First-principles data

We ran DFT-HSE06 on Al3In3P5Sb (Cm) and found that its calculated band gap is 1.5 eV.